Q: What does HSE06 hybrid DFT give for a near-interface Si vacancy in SiO₂/Si₀.₇₅Ge₀.₂₅(110) with the Si₀.₇₅Ge₀.₂₅ strained to match Si (6.5 Å into the Si0.75Ge0.25 from interface 2, at a site bonded to 2 Ge + 2 Si) (remark: one site in one model; a nearby site is lower; a lower state of another sort isn't counted; the defect moves or rebonds away from this site; this method missed its lab check)?
A: The defect effective U parameter centered on charge state -2 is 0.22 eV.

Q: What does HSE06 hybrid DFT give for a silicon vacancy close to the interface between a SiO₂ overlayer and 4H-SiC(1-100) (1.9 Å into the 4H-SiC from interface 1, at a site bonded to 4 C) (remark: one site in one model; this method missed its lab check)?
A: The defect effective U parameter centered on charge state -2 is 0.59 eV and the defect effective U parameter centered on charge state -3 is 0.64 eV.

Task: estimate the r2SCAN meta-GGA result for interstitial O near the interface of amorphous HfO2 on amorphous SiO2 (1.3 Å into the amorphous HfO2 from interface 1, bonded to 3 Hf at charge +1, bonded to 1 Hf + 1 Si at charge -2) (remark: one site in one model; includes a wider rearrangement of the stack; the defect moves or rebonds away from this site; not converged with the cell's size; its depth differs with its charge; the same calculation in HSE06 missed its lab check).
Answer: defect effective U parameter centered on charge state -1 -0.80 eV

Task: estimate the HISS result for V_Ga near the Si₃N₄/Al₀.₂₅Ga₀.₇₅N interface on the polar faces of Al₀.₂₅Ga₀.₇₅N (3.9 Å into the Al0.25Ga0.75N from interface 2, the N face, (000-1), of Al0.25Ga0.75N against Si3N4, at a site bonded to 4 N) (remark: one site in one model; a nearby site is lower; a lower state of another sort isn't counted; the defect moves or rebonds away from this site; the same calculation in HSE06 missed its lab check).
Answer: defect effective U parameter centered on charge state -1 0.26 eV

Task: estimate the TASK result for Al_Hf point defect close to the interface of amorphous HfO₂ on amorphous Al₂O₃ (1.1 Å into the amorphous HfO2 from interface 2, at a site bonded to 6 O) (remark: one site in one model; includes a wider rearrangement of the stack; involves a charge at which the stack's own anions bond to each other; not converged with the cell's size; the same calculation in HSE06 missed its lab check).
Answer: defect effective U parameter centered on charge state 0 0.53 eV

Q: What does TASK give for an O vacancy near the interface of amorphous Al2O3 on monolayer MoS2 (3.7 Å into the amorphous Al2O3 from interface 1, at a site bonded to 3 Al) (remark: one site in one model; includes a wider rearrangement of the stack; the defect moves or rebonds away from this site; not converged with the cell's size; a lower structure may be missing; the same calculation in HSE06 missed its lab check)?
A: The defect effective U parameter centered on charge state +1 is -2.32 eV.

Q: What does HISS give for an As vacancy near the interface of Al2O3 on In0.5Ga0.5As(110) (7.1 Å into the In0.5Ga0.5As from interface 1, the upper (110) face of In0.5Ga0.5As against Al2O3, at a site bonded to 2 Ga + 2 In) (remark: one site in one model; includes a wider rearrangement of the stack; the same calculation in HSE06 missed its lab check)?
A: The defect effective U parameter centered on charge state -1 is 0.62 eV and the defect effective U parameter centered on charge state -2 is -0.13 eV.

Task: estimate the HISS result for a Si vacancy near the interface of a HfO₂/SiO₂ stack on Si(001) (7.2 Å into the Si from interface 1, the upper (001) face of Si against SiO2, at a site bonded to 4 Si) (remark: one site in one model; a nearby site is lower; a lower state of another sort isn't counted; the same calculation in HSE06 missed its lab check).
Answer: defect effective U parameter centered on charge state +1 0.58 eV